Calculated properties

Within r2SCAN+U, monoclinic Mn₅SnO₈ (C2) is found to have a Bader partial charge averaged over Mn sites of 1.64 e, a Bader partial charge averaged over Sn sites of 2.36 e and a Bader partial charge averaged over O sites of -1.32 e.

orthorhombic Ca₃Fe₂N₄ (Imm2) was studied in r2SCAN, where its atomic volume equals 16.2 Å³/atom.

tetragonal Ca₂Au₄Zn₃Sn (P4̄m2) was studied in r2SCAN, where its average Bader volume of Ca equals 14.8 Å³, its average Bader volume of Au equals 27.5 Å³, its average Bader volume of Zn equals 15.6 Å³ and its average Bader volume of Sn equals 23.0 Å³.

Within r2SCAN+U, monoclinic CsFeP₂O₇ (P2₁/c) is found to have a Curie-Weiss temperature θ_CW of -59 K.

hexagonal V₂Co₃Si (P6₃/mmc) was studied in r2SCAN, where its absolute value of eQV_zz/h at the cobalt nucleus equals 50.2 MHz, its highest-frequency Co NQR line equals 10.6 MHz, its Si-site V_zz equals -3.03 ×10²¹ V/m² and its asymmetry parameter of the electric field gradient at Si equals 0.00.

monoclinic RbNpSn₂Br₈ (P2/m) was studied in r2SCAN+U, where its Rb-site V_zz equals -1.41 ×10²¹ V/m², its asymmetry parameter of the electric field gradient at Rb equals 0.60, its absolute value of eQV_zz/h at the rubidium nucleus equals 4.57 MHz, its highest-frequency Rb NQR line equals 2.42 MHz, its Sn-site V_zz equals -3.59 ×10²¹ V/m² and its asymmetry parameter of the electric field gradient at Sn equals 0.82.

Within r2SCAN, monoclinic Ca₂ZnOsO₆ (P2₁/c) is found to have a Ca-site V_zz of -2.12 ×10²¹ V/m², an asymmetry parameter of the electric field gradient at Ca of 0.08, an absolute value of eQV_zz/h at the calcium nucleus of 2.09 MHz, a highest-frequency Ca NQR line of 0.447 MHz, a Zn-site V_zz of 1.75 ×10²¹ V/m² and an asymmetry parameter of the electric field gradient at Zn of 0.54.

AuCl (P42/ncm) was studied in HSE06, where its theoretical E_g^dir equals 2.92 eV, its theoretical band gap in the presence of spin-orbit coupling equals 2.84 eV and its theoretical smallest direct gap including spin–orbit coupling (SOC) equals 2.84 eV.